{"compound": "Ni2In-type Mg2Sn", "space_group": "P63/mmc", "method": "GGA-PBEsol", "density of states N(E) averaged over approximately EF ± 0.2 eV [states/eV per atom]": 0.416, "direction-averaged ωp [eV]": 7.860, "bare in-plane plasma frequency ωp,ab [eV]": 8.088, "Drude plasma energy ħω_p along the c axis [eV]": 7.383, "bulk resistivity × MFP, directional mean [10⁻¹⁶ Ω m²]": 9.729, "bulk resistivity × MFP, basal plane [10⁻¹⁶ Ω m²]": 9.496}
{"compound": "CaCdCu4", "space_group": "F-43m", "method": "vdW-DF2", "density of states N(E) averaged over approximately EF ± 0.2 eV [states/eV per atom]": 0.558}
{"compound": "HfAuZn4", "space_group": "P6/mmm", "method": "r²SCAN", "density of states N(E) averaged over approximately EF ± 0.2 eV [states/eV per atom]": 0.341, "direction-averaged ωp [eV]": 5.826, "bare in-plane plasma frequency ωp,ab [eV]": 5.214, "Drude plasma energy ħω_p along the c axis [eV]": 6.889, "bulk resistivity × MFP, directional mean [10⁻¹⁶ Ω m²]": 11.60, "bulk resistivity × MFP, basal plane [10⁻¹⁶ Ω m²]": 13.73}
{"compound": "AuTiZr₂", "space_group": "No. 123", "system": "+1.6% biaxial strain in the (100) plane, other dimensions held", "method": "MS2", "density of states N(E) averaged over approximately EF ± 0.2 eV [states/eV per atom]": 0.903, "avg. Fermi velocity vF [10⁵ m/s]": 2.414}
{"compound": "Au", "space_group": "Fm-3m", "system": "+1.5% biaxial strain in the (111) plane", "method": "GGA-PBEsol", "density of states N(E) averaged over approximately EF ± 0.2 eV [states/eV per atom]": 0.286, "avg. Fermi velocity vF [10⁵ m/s]": 13.35, "direction-averaged ωp [eV]": 8.867, "bare in-plane plasma frequency ωp,ab [eV]": 8.843, "Drude plasma energy ħω_p along the c axis [eV]": 8.916, "bulk resistivity × MFP, directional mean [10⁻¹⁶ Ω m²]": 8.456, "experiment": "unstrained Au (Fm-3m): plasma energy 8.89 eV (Drude fit to optical data), plasma energy 8.6 eV (Drude fit to optical data), plasma energy 9 eV (approximate, Drude plasma energy)"}
{"compound": "Ge₂LaPdZn", "space_group": "No. 119", "method": "optB88-vdW", "density of states N(E) averaged over approximately EF ± 0.2 eV [states/eV per atom]": 0.259}
{"compound": "In4GeS3", "space_group": "I4/mmm", "system": "+2% uniaxial strain along [100]", "method": "HSE", "density of states N(E) averaged over approximately EF ± 0.2 eV [states/eV per atom]": 0.224, "strain energy [meV/atom]": 2.358, "uniaxial stress (tension positive) [GPa]": 1.558}
{"compound": "LiMoTa₂", "space_group": "No. 123", "method": "r2SCAN+SOC", "density of states N(E) averaged over approximately EF ± 0.2 eV [states/eV per atom]": 0.739, "avg. Fermi velocity vF [10⁵ m/s]": 3.639}
{"compound": "C₃TaTiV", "space_group": "No. 44", "method": "GGA-PBEsol", "density of states N(E) averaged over approximately EF ± 0.2 eV [states/eV per atom]": 0.383, "GH [GPa]": 218.4, "modulus of elasticity (Hill average) [GPa]": 530.1, "direction-averaged ωp [eV]": 5.347, "bulk resistivity × MFP, directional mean [10⁻¹⁶ Ω m²]": 9.600, "νH": 0.214}
{"compound": "GeNbTi", "space_group": "No. 139", "method": "r2SCAN+rVV10", "density of states N(E) averaged over approximately EF ± 0.2 eV [states/eV per atom]": 0.516}
{"compound": "Ag2CuIn", "space_group": "P4/mmm", "method": "vdW-DF3-opt2", "density of states N(E) averaged over approximately EF ± 0.2 eV [states/eV per atom]": 0.291, "avg. Fermi velocity vF [10⁵ m/s]": 11.56}
{"compound": "InTi₅", "space_group": "No. 189", "system": "+1% biaxial strain in the (0001) plane", "method": "MGGAC", "density of states N(E) averaged over approximately EF ± 0.2 eV [states/eV per atom]": 0.726}
{"compound": "Mg2RuGa3", "space_group": "R-3m", "system": "-3% biaxial strain in the (0001) plane, other dimensions held", "method": "HSE", "density of states N(E) averaged over approximately EF ± 0.2 eV [states/eV per atom]": 0.259, "strain energy [meV/atom]": 21.75, "average in-plane stress (tensile positive) [GPa]": -7.679}
{"compound": "AuPd", "space_group": "No. 166", "method": "r²SCAN", "density of states N(E) averaged over approximately EF ± 0.2 eV [states/eV per atom]": 0.604, "avg. Fermi velocity vF [10⁵ m/s]": 5.245, "direction-averaged ωp [eV]": 6.006, "bare in-plane plasma frequency ωp,ab [eV]": 6.135, "Drude plasma energy ħω_p along the c axis [eV]": 5.739, "bulk resistivity × MFP, directional mean [10⁻¹⁶ Ω m²]": 9.576}
{"compound": "CuSiSr", "space_group": "No. 129", "system": "on the lattice of SrIrSi", "method": "MS-B86bl", "density of states N(E) averaged over approximately EF ± 0.2 eV [states/eV per atom]": 0.432}
{"compound": "MgRu₂Ti", "space_group": "No. 123", "method": "WC", "density of states N(E) averaged over approximately EF ± 0.2 eV [states/eV per atom]": 0.953, "avg. Fermi velocity vF [10⁵ m/s]": 3.820}
{"compound": "PtRh₄", "space_group": "No. 87", "system": "on the lattice of Rh4Ni", "method": "r2SCAN+rVV10", "density of states N(E) averaged over approximately EF ± 0.2 eV [states/eV per atom]": 1.209}
{"compound": "Nb2MoCo", "space_group": "P4/mmm", "system": "+1.2% uniaxial strain along [001]", "method": "r2SCAN+rVV10", "density of states N(E) averaged over approximately EF ± 0.2 eV [states/eV per atom]": 0.603, "avg. Fermi velocity vF [10⁵ m/s]": 3.899, "spin polarization P close to the Fermi level [%]": 50.20, "max. atomic spin moment ms [Bohr magnetons]": 1.610}
{"compound": "Mn2CoSn", "space_group": "F-43m", "system": "-2% biaxial strain in the (111) plane", "method": "WC", "density of states N(E) averaged over approximately EF ± 0.2 eV [states/eV per atom]": 1.318, "avg. Fermi velocity vF [10⁵ m/s]": 2.101}
{"compound": "BrI₅K₂Mn", "space_group": "No. 107", "system": "on the lattice of Rb2MnI5Br", "method": "HSE", "density of states N(E) averaged over approximately EF ± 0.2 eV [states/eV per atom]": 0.151, "spin polarization P close to the Fermi level [%]": 50.41, "max. atomic spin moment ms [Bohr magnetons]": 3.932}
{"compound": "ordered Ta₀.₅Nb₀.₅Al₃", "space_group": "No. 123", "method": "WC+SOC", "density of states N(E) averaged over approximately EF ± 0.2 eV [states/eV per atom]": 0.772}
{"compound": "CaCuLa₂", "space_group": "No. 123", "method": "DFT-LDA", "density of states N(E) averaged over approximately EF ± 0.2 eV [states/eV per atom]": 1.277}
{"compound": "PdTa₂", "space_group": "No. 140", "system": "on the lattice of Ta2Ni", "method": "GGA-PBEsol", "density of states N(E) averaged over approximately EF ± 0.2 eV [states/eV per atom]": 0.911, "direction-averaged ωp [eV]": 4.171, "bare in-plane plasma frequency ωp,ab [eV]": 3.815, "Drude plasma energy ħω_p along the c axis [eV]": 4.804, "bulk resistivity × MFP, directional mean [10⁻¹⁶ Ω m²]": 9.699, "bulk resistivity × MFP, basal plane [10⁻¹⁶ Ω m²]": 10.66}
{"compound": "MnPb", "space_group": "P213", "method": "GGA-PBEsol", "density of states N(E) averaged over approximately EF ± 0.2 eV [states/eV per atom]": 0.918, "spin polarization P close to the Fermi level [%]": -47.31, "max. atomic spin moment ms [Bohr magnetons]": 3.288}
{"compound": "Ba₂NaSr", "space_group": "No. 216", "system": "on the lattice of Ba2SrCa", "method": "HISS+SOC", "density of states N(E) averaged over approximately EF ± 0.2 eV [states/eV per atom]": 1.220}
{"compound": "chromium diselenide", "space_group": "No. 164", "method": "r²SCAN", "density of states N(E) averaged over approximately EF ± 0.2 eV [states/eV per atom]": 0.498, "avg. Fermi velocity vF [10⁵ m/s]": 4.644, "spin polarization P close to the Fermi level [%]": 52.69, "max. atomic spin moment ms [Bohr magnetons]": 2.762}
{"compound": "cobalt distannide", "space_group": "No. 140", "system": "+2.4% uniaxial strain along [100], other dimensions held", "method": "LDA (VWN)", "density of states N(E) averaged over approximately EF ± 0.2 eV [states/eV per atom]": 0.516}
{"compound": "AuPdTi₄", "space_group": "No. 65", "method": "OFR2", "density of states N(E) averaged over approximately EF ± 0.2 eV [states/eV per atom]": 0.582}
{"compound": "CuW₃", "space_group": "No. 223", "method": "DFT-LDA", "density of states N(E) averaged over approximately EF ± 0.2 eV [states/eV per atom]": 0.724}
{"compound": "Ru5Pt3", "space_group": "Amm2", "method": "r2SCAN+SOC", "density of states N(E) averaged over approximately EF ± 0.2 eV [states/eV per atom]": 1.250}
{"compound": "GaPtSc", "space_group": "No. 187", "method": "DFT-LDA", "density of states N(E) averaged over approximately EF ± 0.2 eV [states/eV per atom]": 0.565, "avg. Fermi velocity vF [10⁵ m/s]": 4.632}
{"compound": "AlCuY", "space_group": "No. 12", "system": "on the lattice of YCuZn", "method": "r²SCAN", "density of states N(E) averaged over approximately EF ± 0.2 eV [states/eV per atom]": 0.581, "direction-averaged ωp [eV]": 4.154, "bulk resistivity × MFP, directional mean [10⁻¹⁶ Ω m²]": 13.40}